formula	space group	case	functional	net spin on all the C atoms [electrons]	net spin on all the S atoms [electrons]	net spin on all the Si atoms [electrons]	net spin on all the V atoms [electrons]
4H-SiC	P63mc	S on C's site next to vanadium (V, which isn't a vacancy) on Si's site, 4H polytype, charge +2, spin 1/2, on the quasi-cubic site of C and the quasi-cubic site of Si, about Cs symmetry	DD-PBE0 on HSE06 geometries	0.01	0.01	0.05	0.93